Computed values

We ran transition-state theory with Eckart tunneling on ωB97M-V//ωB97X-D3(BJ) on the gas-phase reaction HF + SiH(OSiH3)3 → H2 + SiF(OSiH3)3 (second reactant: a molecular model of a hydride; surface modeled: silica) (remark: not checked against measurements) and found that its log10(k∞/k_coll) at 100 °C is -19.6, its log10(k∞/k_coll) at 200 °C is -16.3, its log10(k∞/k_coll) at 300 °C is -14.1 and its log10(k∞/k_coll) at 400 °C is -12.6. When the exchange reaction MoO₂Br₂(g) + SiH(CH₃)₃(g) → MoH(O)₂Br(g) + SiBr(CH₃)₃(g) is calculated with transition-state theory with Eckart tunneling on ωB97M-V//ωB97X-D3(BJ) (remark: not checked against measurements), the log10(k∞/k_coll) at 100 °C is -16.7, the log10(k∞/k_coll) at 200 °C is -14.4, the log10(k∞/k_coll) at 300 °C is -12.9 and the log10(k∞/k_coll) at 400 °C is -11.8. When the ligand-exchange reaction Ir(acac)(CO)₂ + SiH₂I₂ → IrI(CO)₂ + SiH₂IOC(CH₃)(CHC(CH₃)(O)) in the gas phase (acac: acetylacetonate) is calculated with transition-state theory with Eckart tunneling on ωB97M-V//ωB97X-D3(BJ) (remark: not checked against measurements), the log10(k∞/k_coll) at 100 °C is -15.5, the log10(k∞/k_coll) at 200 °C is -13.5, the log10(k∞/k_coll) at 300 °C is -12.3 and the log10(k∞/k_coll) at 400 °C is -11.4. We ran transition-state theory with Eckart tunneling on ωB97M-V//ωB97X-D3(BJ) (ωB97X-V for some structures) on the gas-phase formation of Mo(HCOO)F₅ and HF from MoF₆ and HCOOH by protonolysis (remark: this method missed its lab check on rates) and found that its log10(k∞/k_coll) at 100 °C is -11.1, its log10(k∞/k_coll) at 200 °C is -9.8, its log10(k∞/k_coll) at 300 °C is -8.8 and its log10(k∞/k_coll) at 400 °C is -8.2. When the reaction O-H* + Zr(NMe2)4 → O-Zr(NMe2)3* + HNMe2 (Zr(NMe2)4 = tetrakis(dimethylamido)zirconium) on Cu₂O(100) with 5.6 bridging OH/nm² (model of native copper oxide) (1.43 nm² cell, gas at 10 Pa) is calculated with transition-state theory on optB88-vdW//r²SCAN+rVV10 (remark: r2SCAN+rVV10 missed its lab check on sticking probabilities; a higher saddle may lie on the way; an upper limit; no saddle was found), the log10 of the probability of reaction per gas-surface collision at 250 °C is 0.0. When the reaction MoCl5 → MoCl4* + Cl* at a full inhibitor layer of diethyl disulfide (bound by Et2S2 → 2 C2H5S*; 2.6 per nm²) on bare Mo(110) surface (1.54 nm² cell, gas at 10 Pa) is calculated with transition-state theory on rev-vdW-DF2//r²SCAN+rVV10 (remark: not checked against measurements; an upper limit; the inhibitors move aside, over an unknown barrier; with estimated vibrations), the log10 of the probability of reaction per gas-surface collision at 400 °C is 0.0. We ran transition-state theory with Eckart tunneling on ωB97M-V//ωB97X-D3(BJ) on the gas-phase addition pathway from RuOF₄ + NH₃ to Ru(NH₂)(OH)F₄ (remark: not checked against measurements; spin-contaminated; needs a change of spin, so may be far slower; may be far slower at low pressure) and found that its log_10 P_rxn per collision (triplet PES, T = 100 °C, high-pressure limit) is -16.1, its log_10 P_rxn per collision (triplet PES, T = 200 °C, high-pressure limit) is -13.7, its log_10 P_rxn per collision (triplet PES, T = 300 °C, high-pressure limit) is -11.9 and its log_10 P_rxn per collision (triplet PES, T = 400 °C, high-pressure limit) is -10.6. When the ligand-exchange reaction Ir(acac)(CO)₂ + SiH₂Cl₂ → IrCl(CO)₂ + SiH₂ClOC(CH₃)(CHC(CH₃)(O)) in the gas phase (acac: acetylacetonate) is calculated with transition-state theory with Eckart tunneling on ωB97M-V//ωB97X-D3(BJ) (remark: not checked against measurements), the log10(k∞/k_coll) at 100 °C is -17.3, the log10(k∞/k_coll) at 200 °C is -14.9, the log10(k∞/k_coll) at 300 °C is -13.3 and the log10(k∞/k_coll) at 400 °C is -12.1. When the formation of Al(SiH₂Cl)(CH₃)₂ from Al(CH₃)₂Cl and SiH₂ via gas-phase insertion is calculated with transition-state theory with Eckart tunneling on ωB97M-V//ωB97X-D3(BJ) (remark: this method missed its lab check on rates; in ωB97M-V at 300 °C it's limited by collisions, so only an upper bound; overstated, as the saddle lies below the reactants; may be far slower at low pressure), the log10(k∞/k_coll) at 100 °C is 0.0, the log10(k∞/k_coll) at 200 °C is 0.0, the log10(k∞/k_coll) at 300 °C is 0.0 and the log10(k∞/k_coll) at 400 °C is 0.0. When the gas-phase reaction NH3 + Si(OCH3)(OSiH3)3 → CH3OH + Si(NH2)(OSiH3)3 (second reactant: a molecular model of a methoxy group; surface modeled: silica) is calculated with transition-state theory with Eckart tunneling on ωB97M-V//ωB97X-D3(BJ) (remark: not checked against measurements), the log10(k∞/k_coll) at 100 °C is -24.3, the log10(k∞/k_coll) at 200 °C is -20.4, the log10(k∞/k_coll) at 300 °C is -17.8 and the log10(k∞/k_coll) at 400 °C is -16.0. We ran transition-state theory with Eckart tunneling on ωB97M-V//ωB97X-D3(BJ) on the gas-phase ligand exchange Ru(Me-amd)2(CO)2 + BH3 → RuH(Me-amd)(CO)2 + BH2N(C(CH3)(NCH3))(CH3) (Me-amd: N,N'-dimethylacetamidinate) (remark: not checked against measurements; in ωB97M-V at 300 °C it's limited by collisions, so only an upper bound; overstated, as the saddle lies below the reactants; the pair may be trapped as a complex) and found that its log10(k∞/k_coll) at 100 °C is 0.0, its log10(k∞/k_coll) at 200 °C is 0.0, its log10(k∞/k_coll) at 300 °C is -0.1 and its log10(k∞/k_coll) at 400 °C is -0.4. We ran transition-state theory with Eckart tunneling on ωB97M-V//ωB97X-D3(BJ) on the gas-phase ligand exchange Ru(Me-amd)2(CO)2 + AlH3 → RuH(Me-amd)(CO)2 + AlH2(Me-amd) (Me-amd: N,N'-dimethylacetamidinate) (remark: not checked against measurements; in ωB97M-V at 300 °C it's limited by collisions, so only an upper bound; one step's saddle wasn't found in DFT; overstated, as the saddle lies below the reactants) and found that its log10(k∞/k_coll) at 100 °C is 0.0, its log10(k∞/k_coll) at 200 °C is 0.0, its log10(k∞/k_coll) at 300 °C is 0.0 and its log10(k∞/k_coll) at 400 °C is -0.1.